RPBE//rev-vdW-DF2 run on C2H2 on the Al/Ir-terminated (110) surface of IrAl (remark: the same calculation in rev-vdW-DF2 missed its lab check) finished: adsorption energy (negative if bound) = -2.08 eV, formation energy (against CH4(g) and H2(g)) = 2.46 eV
RPBE//r2SCAN+rVV10 run on β-ZrF4(100) slab, reaction Zr(C2H5)3* + F* + Zn(C2H5)2(g) → Zr(C2H5)4* + ZnF(C2H5)(g) at a top Zr atom (originally bonded to 6 F), 1.54 nm² cell (remark: not checked against measurements) finished: reaction energy of the ligand's uptake = 2.41 eV
r2SCAN+rVV10 run on Cl2 adsorbed on bare α-Al2O3(0001), coverage 0.73 per nm², reacted: split into Cl (on O) and Cl (on Al), 1 Cl-Cl bond opened (remark: not checked against measurements; other products may be lower) finished: reactive adsorption energy from the gas (negative if exothermic) = -0.97 eV
r2SCAN ΔSCF run on amorphous form of In2O3, O atom (of a hydroxyl; neighbours In at 2.12 Å (which has 6 O), In at 2.31 Å (6 O); H at 0.988 Å; 0.99 Å from the defect) at interstitial H (charge -1; as a hydroxyl; nearest metals In at 2.6 Å, In at 2.6 Å, In at 2.8 Å, In at 2.9 Å and In at 3.0 Å) (remark: a learned potential made the glass; it may ionize in a larger cell; metals trap two of the electrons, and in HSE06 such forms are almost never as stable as charge +1; includes a lasting rearrangement of the glass; without the cell's charged background, about 0.2 eV higher per unit of positive charge) finished: core-level O 1s binding-energy shift (relative to its element's mean in the defect-free film) = 0.98 eV
ωB97M-V//ωB97X-D3(BJ) run on gaseous ReF6, name: rhenium hexafluoride finished: change in the cation's energy on relaxing from the neutral's geometry = -0.37 eV, change in the anion's energy on relaxing from the neutral's geometry = -0.42 eV
DFT (r2SCAN) run on amorphous In-Zn oxide (In:Zn = 5:1), O atom (bonded to 1 In and 2 Zn at 1.87 to 2.07 Å), defect-free, quenched sample 2 (remark: such values missed their lab check; a learned potential made the glass) finished: quadrupole coupling C_Q of ¹⁷O = 5.03 MHz, field-gradient asymmetry η = 0.06
r2SCAN-D4/SMD//B3LYP-D4 run on aqueous wet-etch step in which HF breaks the Si-Br bond of Si(SiH3)3-Br (a cluster model for silicon previously etched with a halogen), 3 further explicit waters, etchant at 1 mol/L, associative path (remark: this method missed its lab check; rough, as its top isn't a saddle) finished: Gibbs energy barrier at 25 °C (largest rise from the reactants or any minimum reached first) = 43.3 kJ/mol, log10 of the Eyring rate per bond in s⁻¹ (25 °C, 1 mol/L of etchant) = 5.2
LAK + Landauer transport run on Σ19 (331)[1-10] symmetric tilt grain boundary in fcc Ag (remark: the same calculation in r2SCAN missed its lab check) finished: specific resistance = 0.226 fΩ m², mean electron reflection probability = 16.8 %, Landauer conductance per area = 0.7449 ×10¹⁵ S/m²